compound  case  theory  change in the vacuum energy level from the adsorbate-free to the adsorbate-covered surface [eV]
α-cristobalite SiO2 (101) with silanol number αOH = 4.9 nm⁻² (single silanols)  intact adsorbed Sn(NMe2)4, coverage = 0.61/nm2  r2SCAN on r2SCAN+rVV10 geometries  -1.22